Simulation summary

When an In atom (bonded to 5 O at 2.03 to 2.23 Å) in amorphous In-Zn oxide (In:Zn = 2:1) (defect-free, quenched sample 5) is calculated with HSE06 on r2SCAN geometries (remark: such values missed their lab check, which had only other elements; a learned potential made the glass), the quadrupole coupling C_Q of ¹¹⁵In is -238 MHz.

When an In atom (neighbours O at 2.07, 2.11, 2.15, 2.15 and 2.16 Å; nearest metal Ga at 3.03 Å; 2.21 Å from the defect) at an O vacancy (charge +2; the missing O was bonded to 4 In; nearest metals In at 2.2 Å, In at 2.4 Å, In at 2.6 Å, In at 2.7 Å and In at 3.5 Å) in amorphous oxide of In and Ga in the atomic ratio 2:1 is calculated with r2SCAN (remark: such values missed their lab check, which had only other elements; a learned potential made the glass), the quadrupole coupling C_Q of ¹¹⁵In is 279 MHz and the field-gradient asymmetry η is 0.66.

When an In atom (bonded to 5 O at 2.07 to 2.24 Å) in amorphous oxide of In and Zn in the atomic ratio 5:1 (defect-free, quenched sample 4) is calculated with HSE06 on r2SCAN geometries (remark: such values missed their lab check, which had only other elements; a learned potential made the glass), the quadrupole coupling C_Q of ¹¹⁵In is -225 MHz.

We ran HSE06 on r2SCAN geometries on an In atom (bonded to 6 O at 2.18 to 2.30 Å) in amorphous In2O3 (defect-free, quenched sample 6) (remark: such values missed their lab check, which had only other elements; a learned potential made the glass) and found that its quadrupole coupling C_Q of ¹¹⁵In is 130 MHz.

We ran r2SCAN on an In atom (bonded to 6 O; 2.62 Å from the defect) at two interstitial H from a split H2 (charge 0; as one H on metal and a hydroxyl; the metals nearest to either H are Zn at 1.6 Å, Zn at 2.4 Å, Zn at 2.4 Å, Zn at 2.5 Å and In at 2.6 Å) in amorphous oxide of In and Zn in the atomic ratio 1:2 (remark: such values missed their lab check, which had only other elements; a learned potential made the glass; the sign means little, as η is near 1) and found that its quadrupole coupling C_Q of ¹¹⁵In is 116 MHz and its field-gradient asymmetry η is 0.95.

When an In atom (bonded to 6 O; 3.02 Å from the defect) at interstitial H (charge -1; as a hydroxyl; nearest metals Ga at 2.3 Å, In at 2.5 Å, Ga at 2.5 Å, In at 2.6 Å and In at 2.9 Å) in amorphous In-Ga-Zn oxide (In:Ga:Zn = 3:2:1) is calculated with r2SCAN (remark: such values missed their lab check, which had only other elements; a learned potential made the glass; metals trap two of the electrons, and in HSE06 such forms are almost never as stable as charge +1; includes a lasting rearrangement of the glass; the sign means little, as η is near 1), the quadrupole coupling C_Q of ¹¹⁵In is 111 MHz and the field-gradient asymmetry η is 0.92.

When an In atom (bonded to 5 O; 3.29 Å from the defect) at an O vacancy holding two H (charge 0; as two H on metals; the missing O was bonded to 2 In, 1 Ga and 1 Zn; nearest metals Zn at 2.1 Å, In at 2.2 Å, Ga at 2.3 Å, In at 2.4 Å and In at 3.3 Å) in amorphous In-Ga-Zn oxide (In:Ga:Zn = 1:2:1) is calculated with HSE06 on r2SCAN geometries (remark: such values missed their lab check, which had only other elements; a learned potential made the glass), the quadrupole coupling C_Q of ¹¹⁵In is 92 MHz.

When an In atom (bonded to 6 O; 3.86 Å from the defect) at an O vacancy holding one H (charge +1; as H on metal; the missing O was bonded to 1 In and 2 Ga; nearest metals Ga at 1.9 Å, Ga at 2.2 Å, In at 2.8 Å, In at 3.4 Å and In at 3.5 Å) in amorphous In-Ga-Zn oxide (In:Ga:Zn = 3:1:1) is calculated with r2SCAN (remark: such values missed their lab check, which had only other elements; a learned potential made the glass), the quadrupole coupling C_Q of ¹¹⁵In is -193 MHz and the field-gradient asymmetry η is 0.35.